{"compound": "Al4Sb3As", "space_group": "P-43m, cubic", "system": "Fe(i) defect, ordered phase of the alloy", "method": "r2SCAN+rVV10", "shortest Fe–Al bond length, q = +1 [Å]": 2.72}